CoPTe (Pca21)
functional: r2SCAN shifted to the HSE06 gap
calculated onset above band gap: 0.35 eV
onset of direct absorption at 10 per μm: 1.77 eV
direct absorption at 589 nm: 33 per μm
efficiency of an ideal solar cell 0.5 μm thick by direct absorption: 22.9 %

Rb3Cr2PuSe6 (C2/m)
functional: r2SCAN+rVV10 shifted to the HSE06 gap
calculated onset above band gap: 0.48 eV
onset of direct absorption at 10 per μm: 2.13 eV
direct absorption at 589 nm: 9.9 per μm
efficiency of an ideal solar cell 0.5 μm thick by direct absorption: 17.9 %

PtCoTeO6 (P42nm)
functional: r2SCAN+U shifted to the HSE06 gap
calculated onset above band gap: 0.48 eV
onset of direct absorption at 10 per μm: 2.75 eV
direct absorption at 589 nm: 0.72 per μm
efficiency of an ideal solar cell 0.5 μm thick by direct absorption: 15.2 %

TiBa7N6 (Pbcn)
functional: r2SCAN shifted to the HSE06 gap
calculated onset above band gap: 0.21 eV
onset of direct absorption at 10 per μm: 2.69 eV
direct absorption at 589 nm: 0.00 per μm
efficiency of an ideal solar cell 0.5 μm thick by direct absorption: 15.4 %

AgYSrSe3 (C2/m)
functional: r2SCAN+rVV10 shifted to the HSE06 gap
calculated onset above band gap: 0.64 eV
onset of direct absorption at 10 per μm: 3.17 eV
direct absorption at 589 nm: 0.93 per μm
efficiency of an ideal solar cell 0.5 μm thick by direct absorption: 15.6 %

CaIr4In2Ge4 (I-42m)
functional: r2SCAN shifted to the HSE06 gap
calculated onset above band gap: 0.58 eV
onset of direct absorption at 10 per μm: 1.09 eV
direct absorption at 589 nm: 26 per μm
efficiency of an ideal solar cell 0.5 μm thick by direct absorption: 4.6 %

PrLi3P2 (P-3m1)
functional: r2SCAN shifted to the HSE06 gap
remark: 4f levels left out
calculated onset above band gap: 0.71 eV
onset of direct absorption at 10 per μm: 1.60 eV
direct absorption at 589 nm: 26 per μm
efficiency of an ideal solar cell 0.5 μm thick by direct absorption: 11.3 %

TcTlCl4 (P-1)
functional: r2SCAN+rVV10 shifted to the HSE06 gap
calculated onset above band gap: 0.13 eV
onset of direct absorption at 10 per μm: 2.49 eV
direct absorption at 589 nm: 0.00 per μm
efficiency of an ideal solar cell 0.5 μm thick by direct absorption: 13.6 %

Ti2AgLa5O7S5 (Pnma)
functional: r2SCAN shifted to the HSE06 gap
calculated onset above band gap: 0.15 eV
onset of direct absorption at 10 per μm: 3.41 eV
direct absorption at 589 nm: 0.00 per μm
efficiency of an ideal solar cell 0.5 μm thick by direct absorption: 6.0 %

MgMnN2 (R-3m)
functional: r2SCAN shifted to the HSE06 gap
calculated onset above band gap: 0.16 eV
onset of direct absorption at 10 per μm: 2.47 eV
direct absorption at 589 nm: 0.46 per μm
efficiency of an ideal solar cell 0.5 μm thick by direct absorption: 18.9 %

Chevrel-phase Mo6ThS8
functional: r2SCAN shifted to the HSE06 gap
calculated onset above band gap: 0.19 eV
onset of direct absorption at 10 per μm: 1.69 eV
direct absorption at 589 nm: 22 per μm
efficiency of an ideal solar cell 0.5 μm thick by direct absorption: 26.2 %

PuYK2S4 (P2/m)
functional: r2SCAN+rVV10 shifted to the HSE06 gap
calculated onset above band gap: 0.26 eV
onset of direct absorption at 10 per μm: 3.56 eV
direct absorption at 589 nm: 0.13 per μm
efficiency of an ideal solar cell 0.5 μm thick by direct absorption: 14.6 %

SnCuLaS3 (Pnma)
functional: r2SCAN shifted to the HSE06 gap
calculated onset above band gap: 0.04 eV
onset of direct absorption at 10 per μm: 2.60 eV
direct absorption at 589 nm: 2.2 per μm
efficiency of an ideal solar cell 0.5 μm thick by direct absorption: 25.5 %

Bi2LaBaS6 (P21/c)
functional: r2SCAN+rVV10 shifted to the HSE06 gap
calculated onset above band gap: 0.61 eV
onset of direct absorption at 10 per μm: 2.75 eV
direct absorption at 589 nm: 2.7 per μm
efficiency of an ideal solar cell 0.5 μm thick by direct absorption: 14.4 %

ordered Cd0.5Zn0.5Te (P-4m2)
functional: r2SCAN shifted to the HSE06 gap with spin–orbit coupling
calculated onset above band gap: 0.11 eV
onset of direct absorption at 10 per μm: 2.92 eV
direct absorption at 589 nm: 3.6 per μm
efficiency of an ideal solar cell 0.5 μm thick by direct absorption: 27.1 %

VSnF4 (C2/c)
functional: r2SCAN+U shifted to the HSE06 gap
calculated onset above band gap: 0.27 eV
onset of direct absorption at 10 per μm: 5.50 eV
direct absorption at 589 nm: 0.00 per μm
efficiency of an ideal solar cell 0.5 μm thick by direct absorption: 12.7 %